DFT results

| Crystal | Space group | Functional | Result |
|---|---|---|---|
| KGdMgSe3 | No. 63 | r2SCAN+rVV10 | shortest Mg–Se bond length 2.51 angstrom; shortest Gd–Se bond length 2.90 angstrom; shortest K–Se bond length 3.33 angstrom |
| In3CrO6 | No. 14 | r2SCAN+U | shortest Cr–O bond length 1.96 angstrom; shortest In–O bond length 2.11 angstrom |
| NiAlSi | No. 62 | r²SCAN | shortest Ni–Si bond length 2.31 angstrom; shortest Ni–Al bond length 2.37 angstrom |
| YbPt(CO3)2 | No. 2 | r²SCAN | shortest C–O bond length 1.27 angstrom; shortest Pt–O bond length 2.04 angstrom; shortest Yb–O bond length 2.37 angstrom |